Calculated properties

Σ73 (11 5 0)[001] symmetric tilt grain boundary in bcc W | r²SCAN + Landauer transport (remark: this method missed its lab check; may not be converged) | area-specific resistance: 1.32 fΩ m² | average electron reflection coefficient: 53.0 % | Landauer conductance per unit cross-sectional area: 0.4026 ×10¹⁵ S/m²
the bcc Mo(110) / Mo-terminated A15 Mo3Si(001) junction, listed from the bottom up, matched at 20:6 surface cells, strained by up to 2%, each crystal's close-packed rows turned from the last one's by 10° | LAK + Landauer transport (remark: the same calculation in r2SCAN missed its lab check on sharp joins of pure metals; an idealized interface; may not be converged) | area-specific resistance: 1.47 fΩ m² | mean reflection coefficient for electrons arriving from the bottom Mo layer: 64.2 % | ⟨R⟩ from the top Mo3Si side: 51.5 % | Landauer conductance per unit cross-sectional area: 0.3932 ×10¹⁵ S/m²
hcp Ru(0001) / Y-terminated C15 Al2Y(111) junction, bottom-to-top order, commensurate at 4:1 surface unit cells, ≤1.3% strain, close-packed directions aligned | LAK + Landauer transport (remark: the same calculation in r2SCAN missed its lab check on sharp joins of pure metals; an idealized interface) | area-specific resistance: 2.65 fΩ m² | mean reflection coefficient for electrons arriving from the bottom Ru layer: 85.7 % | ⟨R⟩ from the top Al2Y side: 40.3 % | Landauer conductance per unit cross-sectional area: 0.2372 ×10¹⁵ S/m²
Rh/Rh via interface, fcc (111) on both sides, with 7.1 Cl atoms/nm² at the interface, layers listed bottom-up, with close-packed rows aligned and the two leads in twin orientation | PBEsol + Landauer transport (remark: the same calculation in r2SCAN missed its lab check on sharp joins of pure metals; an idealized interface) | area-specific resistance: 0.523 fΩ m² | average electron reflection coefficient: 53.1 % | Landauer conductance per unit cross-sectional area: 1.016 ×10¹⁵ S/m²
Σ13(431)[-111] symmetric tilt GB in fcc Ag | LAK + Landauer transport (remark: the same calculation in r2SCAN missed its lab check) | area-specific resistance: 0.130 fΩ m² | average electron reflection coefficient: 10.4 % | Landauer conductance per unit cross-sectional area: 0.8016 ×10¹⁵ S/m²
Σ3 (110) twist grain boundary in bcc Mo | PBEsol + Landauer transport (remark: the same calculation in r2SCAN missed its lab check) | area-specific resistance: 0.738 fΩ m² | average electron reflection coefficient: 46.9 % | Landauer conductance per unit cross-sectional area: 0.6357 ×10¹⁵ S/m²
the Σ11 (554)/(-1-18)[1-10] asymmetric tilt grain boundary in fcc Al | r²SCAN + Landauer transport (remark: this method missed its lab check) | area-specific resistance: 0.390 fΩ m² | mean probability of electron backscattering into the (554) grain for incidence from that grain: 34.3 % | mean probability of electron backscattering into the (-1-18) grain for incidence from that grain: 37.2 % | Landauer conductance per unit cross-sectional area: 0.9163 ×10¹⁵ S/m²
C11b MoSi2(110) / 4 atomic planes of bcc Mo(110) / C11b MoSi2(110) junction, bottom-to-top order, 4:10:4 commensurate interface supercell (surface cells per layer), max. strain 0.9%, layer-to-layer twist of close-packed rows 4°, then 4° | PBEsol + Landauer transport (remark: the same calculation in r2SCAN missed its lab check on sharp joins of pure metals; an idealized interface; sensitive to the cell, as the crystal has few channels) | area-specific resistance: 18.7 fΩ m² | average electron reflection coefficient: 69.2 % | Landauer conductance per unit cross-sectional area: 0.03703 ×10¹⁵ S/m²
the Σ9 (111)/(-1-15)[1-10] asymmetric tilt grain boundary in fcc Au | PBEsol + spin-orbit coupling + Landauer transport (remark: the same calculation in r2SCAN missed its lab check) | area-specific resistance: 0.296 fΩ m² | mean probability of electron backscattering into the (111) grain for incidence from that grain: 18.5 % | mean probability of electron backscattering into the (-1-15) grain for incidence from that grain: 22.0 % | Landauer conductance per unit cross-sectional area: 0.6843 ×10¹⁵ S/m²
bcc Mo(110) / 4 atomic planes of W2N (fcc metal with ordered N in half of its octahedral holes)(001) / bcc Mo(110) junction, bottom-to-top order, 8:3:8 commensurate interface supercell (surface cells per layer), max. strain 2.6%, layer-to-layer twist of close-packed rows 8°, then 8° | r²SCAN + Landauer transport (remark: this method missed its lab check on sharp joins of pure metals; an idealized interface; a layer is distorted or partly rebuilt; a lower structure may exist) | area-specific resistance: 2.38 fΩ m² | average electron reflection coefficient: 73.3 % | Landauer conductance per unit cross-sectional area: 0.3084 ×10¹⁵ S/m²
the fcc Ir(111) / 15 atomic planes of Ta-terminated rock-salt TaN(111) / fcc Ir(111) junction, listed from the bottom up, matched at 4:3:4 surface cells, strained by up to 0.7%, each crystal's close-packed rows turned from the last one's by 30° then 30°, the two leads aligned | PBEsol + spin-orbit coupling + Landauer transport (remark: the same calculation in r2SCAN missed its lab check on sharp joins of pure metals; an idealized interface; a lower structure may exist) | area-specific resistance: 2.05 fΩ m² | average electron reflection coefficient: 79.0 % | Landauer conductance per unit cross-sectional area: 0.3850 ×10¹⁵ S/m²
asymmetric 61.9° grain boundary (1 -5 5)/(-7 -1 1) (Σ17) in fcc Ir | LAK + Landauer transport (remark: the same calculation in r2SCAN missed its lab check) | area-specific resistance: 0.508 fΩ m² | mean probability of electron backscattering into the (1 -5 5) grain for incidence from that grain: 49.8 % | mean probability of electron backscattering into the (-7 -1 1) grain for incidence from that grain: 50.7 % | Landauer conductance per unit cross-sectional area: 0.9900 ×10¹⁵ S/m²
the asymmetric 35.4° grain boundary (1 -4 1)/(-11 -4 5) (Σ27) in bcc Nb | r²SCAN + Landauer transport (remark: this method missed its lab check; may depend on the cell's size; a form of nearly equal energy has another resistance) | area-specific resistance: 0.692 fΩ m² | mean probability of electron backscattering into the (1 -4 1) grain for incidence from that grain: 57.1 % | mean probability of electron backscattering into the (-11 -4 5) grain for incidence from that grain: 56.6 % | Landauer conductance per unit cross-sectional area: 0.8213 ×10¹⁵ S/m²
the bcc Mo(110) / 11 atomic planes of N-terminated rock-salt TiN(111) / bcc Mo(110) junction, listed from the bottom up, matched at 10:9:10 surface cells, strained by up to 0.9%, close-packed rows parallel | LAK + Landauer transport (remark: the same calculation in r2SCAN missed its lab check on sharp joins of pure metals; an idealized interface) | area-specific resistance: 2.29 fΩ m² | average electron reflection coefficient: 71.7 % | Landauer conductance per unit cross-sectional area: 0.3132 ×10¹⁵ S/m²
the asymmetric 73° grain boundary (4 -1 -3)/(-2 1 15) in D023 Al3Zr | r²SCAN + Landauer transport (remark: this method missed its lab check on pure metals' clean boundaries) | area-specific resistance: 2.88 fΩ m² | mean probability of electron backscattering into the (4 -1 -3) grain for incidence from that grain: 57.9 % | mean probability of electron backscattering into the (-2 1 15) grain for incidence from that grain: 46.7 % | Landauer conductance per unit cross-sectional area: 0.1817 ×10¹⁵ S/m²
Cu(111)/Ir(111) interface between fcc Cu and fcc Ir, stacking from bottom to top, 16:13 coincidence cell, strain ≤ 1.6%, close-packed rows rotated by 14° from one crystal to the next | PBEsol + spin-orbit coupling + Landauer transport (remark: the same calculation in r2SCAN missed its lab check; an idealized interface) | area-specific resistance: 0.571 fΩ m² | mean reflection coefficient for electrons arriving from the bottom Cu layer: 31.2 % | mean electron reflection probability for incidence from the upper Ir: 56.4 % | Landauer conductance per unit cross-sectional area: 0.7675 ×10¹⁵ S/m²
the hcp Ru(0001) / about 7 Å of melt-quenched RuO2 / hcp Ru(0001) junction, the lowest in energy of 3 small samples, listed from the bottom up, close-packed rows parallel | LDA + Landauer transport (remark: the same calculation in r2SCAN missed its lab check on sharp joins of pure metals; a learned potential made the glass; the film has reacted with the leads; its magnetic state is unsure) | area-specific resistance: 2.35 fΩ m² | average electron reflection coefficient: 79.9 % | Landauer conductance per unit cross-sectional area: 0.3400 ×10¹⁵ S/m²
C11b MoSi2(110) / about 10 Å of melt-quenched TiN / C11b MoSi2(110) junction, 3 small samples computed, value for the lowest in energy, bottom layer written first and top layer last, close-packed atomic rows parallel | PBEsol + Landauer transport (remark: the same calculation in r2SCAN missed its lab check on sharp joins of pure metals; a learned potential made the glass; sensitive to the cell, as the crystal has few channels) | area-specific resistance: 18.7 fΩ m² | average electron reflection coefficient: 69.6 % | Landauer conductance per unit cross-sectional area: 0.03718 ×10¹⁵ S/m²
bcc W(110) / Rh2Si-terminated MnP-type RhSi(101) junction, stacking from bottom to top, 11:3 coincidence cell, strain ≤ 2.2%, close-packed rows rotated by 4° from one crystal to the next | PBEsol + spin-orbit coupling + Landauer transport (remark: the same calculation in r2SCAN missed its lab check on sharp joins of pure metals; an idealized interface) | area-specific resistance: 5.76 fΩ m² | mean reflection coefficient for electrons arriving from the bottom W layer: 85.0 % | ⟨R⟩ from the top RhSi side: 44.1 % | Landauer conductance per unit cross-sectional area: 0.1121 ×10¹⁵ S/m²
N-terminated B1 TaN(111) in contact with fcc copper (111), stacking from bottom to top, 9:13 coincidence cell, strain ≤ 1.2%, close-packed rows rotated by 14° from one crystal to the next | PBEsol + Landauer transport (remark: the same calculation in r2SCAN missed its lab check on sharp joins of pure metals; an idealized interface) | area-specific resistance: 2.12 fΩ m² | average reflection probability for electrons incident from the lower TaN: 79.4 % | mean electron reflection probability for incidence from the upper Cu: 68.6 % | Landauer conductance per unit cross-sectional area: 0.3489 ×10¹⁵ S/m²
Σ3 (110) twist grain boundary in L12 Al3Sc | LAK + Landauer transport (remark: the same calculation in r2SCAN missed its lab check on pure metals' clean boundaries) | area-specific resistance: 2.23 fΩ m² | average electron reflection coefficient: 56.0 % | Landauer conductance per unit cross-sectional area: 0.2508 ×10¹⁵ S/m²
the Σ59 (553)[1-10] symmetric tilt grain boundary in CsCl-type RhAl | PBEsol + Landauer transport (remark: the same calculation in r2SCAN missed its lab check on pure metals' clean boundaries) | area-specific resistance: 3.76 fΩ m² | average electron reflection coefficient: 61.7 % | Landauer conductance per unit cross-sectional area: 0.1643 ×10¹⁵ S/m²
CsCl-type RuAl(110) / Cl (7.9 atoms/nm²) / CsCl-type RuAl(110) stack, lower layer first, close-packed rows parallel | LAK + Landauer transport (remark: the same calculation in r2SCAN missed its lab check on sharp joins of pure metals; an idealized interface) | area-specific resistance: 4.85 fΩ m² | average electron reflection coefficient: 86.8 % | Landauer conductance per unit cross-sectional area: 0.1791 ×10¹⁵ S/m²
Σ5 (210)[001] symmetric tilt grain boundary in rock-salt TaC | r²SCAN + Landauer transport (remark: this method missed its lab check on pure metals' clean boundaries; may not be converged) | area-specific resistance: 2.25 fΩ m² | average electron reflection coefficient: 70.2 % | Landauer conductance per unit cross-sectional area: 0.3116 ×10¹⁵ S/m²